First-principles data

compound, symmetry, method, result
Bi4CaO13Si3, P6_3, r2SCAN shifted to the HSE06 gap with spin–orbit coupling, n(0) 2.09; electronic part of the relative permittivity (ε_el) 4.38; refractive index at 589 nm 2.16; Δn (long-wavelength limit) 0.036; Δn at 589 nm 0.046; constringence 22
Al2CaGe2, P6_3/mmc, hybrid DFT (HSE06), calculated band gap 0.00 eV
brannerite-type MgV2O6, C2/m, DFT (r2SCAN), n-type DOS effective mass 11 m_e; conduction band effective density of states N_c at 300 K 9.3e+20 per cm³; energy separation to the next conduction band 0.00 eV; effective mass of a hole (m*_h) 2.1 m_e; m_h* (DOS) 6.9 m_e; effective density of states in the valence band at 300 K 4.5e+20 per cm³
ZrCuIn2, P4/mmm, DFT (r2SCAN), formation energy from the elements -0.28 eV/atom